Calculated properties

formula & system & functional & remark & result \\
\hline
an O vacancy with added 2 H near the interface of amorphous ZrO2 on amorphous SiO2 & 0.3 Å into the amorphous ZrO2 from interface 1 & HISS & one site in one model; not checked against measurements & binding energy of 2 H relative to free atoms (positive = bound), in charge state +1 before and after 4.47 eV; binding energy of 2 H relative to free atoms (positive = bound), in charge state 0 before and after 5.30 eV; binding energy of 2 H relative to free atoms (positive = bound), in charge state -1 before and after 5.41 eV; binding energy of 2 H relative to free atoms (positive = bound), in charge state -2 before and after 5.86 eV; binding energy of 2 H relative to free atoms (positive = bound), with the Fermi level at the conduction band minimum of amorphous ZrO₂ 5.86 eV \\
an O vacancy with added 2 H near the interface of Al2SiO5 on GaN(0001) & 0.8 Å into the amorphous Al2SiO5 from interface 1, the Ga face, (0001), of GaN against Al2SiO5 & HSE06 & one site in one model; not checked against measurements & dissociation energy into 2 free H atoms, Fermi level at the CBM of GaN 4.71 eV \\
defect complex V_O + 2 H near the heterointerface of an amorphous ZrO₂ film on amorphous Al₂O₃ & in the amorphous Al₂O₃, 0.1 Å away from interface 1 & HISS & one site in one model; the defect moves or rebonds away from this site; a lower structure may be missing; the passivant doesn't stay bonded at the defect; its depth differs with its charge; not checked against measurements & −ΔE for the capture of 2 free H atoms, EF at the VBM of a-ZrO₂ 11.22 eV; binding energy of 2 H relative to free atoms (positive = bound), with the Fermi level at midgap of amorphous ZrO₂ 5.37 eV \\
V_O carrying 2 extra H atoms near the SiO₂/GaN(11̄00) heterointerface & in the amorphous SiO₂, 0.7 Å away from interface 1 & HISS & one site in one model; the passivant doesn't stay bonded at the defect; not checked against measurements & binding energy relative to 2 free H atoms (positive if bound), Fermi level at the VBM of GaN 8.17 eV \\
defect complex V_Al + 2 H near the heterointerface of an amorphous Al₂O₃ film on amorphous InGaZnO₄ & in the amorphous Al₂O₃, 1.8 Å away from interface 1 & HSE06 & one site in one model; includes a wider rearrangement of the stack; not checked against measurements & binding energy of 2 H relative to free atoms (positive = bound), with the Fermi level at midgap of amorphous InGaZnO₄ 10.28 eV; binding energy of 2 H relative to free atoms (positive = bound), with the Fermi level at the conduction band minimum of amorphous InGaZnO₄ 7.66 eV \\
defect complex V_O + 2 H near the heterointerface of an amorphous HfO₂ film on amorphous InGa₃Zn₂O₈ & in the amorphous InGa₃Zn₂O₈, 0.7 Å away from interface 1 & HSE06 & one site in one model; a nearby site is lower; a lower state of another sort isn't counted; a lower structure may be missing; the passivant doesn't stay bonded at the defect; not checked against measurements & binding energy of 2 H relative to free atoms (positive = bound), in charge state +2 before and after 5.30 eV \\
an O vacancy with added 2 H near the interface of amorphous Al2O3 on amorphous SiO2 & 0.5 Å into the amorphous SiO2 from interface 1 & HISS & one site in one model; not checked against measurements & binding energy of 2 H relative to free atoms (positive = bound), in charge state 0 before and after 5.09 eV; binding energy of 2 H relative to free atoms (positive = bound), with the Fermi level at the conduction band minimum of amorphous Al₂O₃ 6.37 eV \\
a Si vacancy with added 2 H near the interface of Si3N4 on Si(001) & 1.2 Å into the Si from interface 1 & r²SCAN & one site in one model; the defect moves or rebonds away from this site; includes a wider rearrangement of the stack; not checked against measurements & binding energy of 2 H relative to free atoms (positive = bound), in charge state +1 before and after 6.82 eV \\